Calculated properties

MgZnSe2 (P3m1)
functional: PET-MAD-S 1.6 (machine-learned potential)
elastic stiffness constant C<sub>44</sub>: 17.64 GPa
Poisson's ratio (Voigt–Reuss–Hill average): 0.320
aggregate compressional wave velocity V<sub>P</sub>: 4.412 km s⁻¹
transverse elastic wave velocity in the polycrystal: 2.270 km s⁻¹
θ<sub>D</sub>^el: 260.4 K